rigid-ion Morse (force field) predicts that TiGeO4 [I-4m2] has an enthalpy of mixing ΔH_mix from the I41/amd end members TiO2 and GeO2 of 8.506 meV/atom.